When a regular Al-O bond near the interface of Al2O3 on Ge(001) (0.9 Å into the amorphous Al2O3 from interface 1, the upper (001) face of Ge against Al2O3, total charge 0, reaction: Al-O + HF → Al-F + H-O) is calculated with RPBE (remark: one path at one site in one model; the end is hardly a minimum; not checked against measurements), the energy of the final state relative to the neutral site alone and HF in the gas is 1.12 eV.